Computed values

- Ga$_{6}$P$_{3}$As$_{2}$Sb in No. 6, neutral As vacancy (site 2 of 2), supercell of 24 atoms: DFT (r2SCAN) average outward breathing displacement of the defect's nearest neighbours -0.249 angstrom, largest displacement of a host atom 0.948 angstrom
- K$_{3}$Ta$_{2}$FeO$_{9}$ in No. 164, neutral K vacancy (site 2 of 2), supercell of 30 atoms: DFT (r2SCAN) average outward breathing displacement of the defect's nearest neighbours 0.003 angstrom, largest displacement of a host atom 0.111 angstrom
- GdH2O2Cl in P21/m, neutral Cl vacancy, 24-atom cell: DFT-PBEsol average outward breathing displacement of the defect's nearest neighbours 0.016 angstrom, largest displacement of a host atom 0.098 angstrom
- Hf$_{4}$TaSSe$_{9}$ in No. 1, neutral Se vacancy (site 9 of 9), supercell of 30 atoms: r²SCAN+D3(BJ) average outward breathing displacement of the defect's nearest neighbours 0.326 angstrom, largest displacement of a host atom 0.459 angstrom
- VCo$_{7}$ in No. 187, neutral Co vacancy (site 1 of 3), supercell of 24 atoms: DFT (r2SCAN) (remark: doubtful) average outward breathing displacement of the defect's nearest neighbours -0.029 angstrom, largest displacement of a host atom 0.054 angstrom
- LaRuRhAs2 in I-4m2, neutral Rh-on-La antisite, 25-atom cell: DFT (r2SCAN) average outward breathing displacement of the defect's nearest neighbours 0.010 angstrom, largest displacement of a host atom 0.177 angstrom
- MnPdCu$_{4}$ in No. 216, neutral Cu vacancy, supercell of 24 atoms: DFT (r2SCAN) average outward breathing displacement of the defect's nearest neighbours -0.128 angstrom, largest displacement of a host atom 0.154 angstrom
- ScIrCoB$_{2}$ in No. 119, neutral Sc vacancy, supercell of 25 atoms: DFT (r2SCAN) average outward breathing displacement of the defect's nearest neighbours 0.004 angstrom, largest displacement of a host atom 0.077 angstrom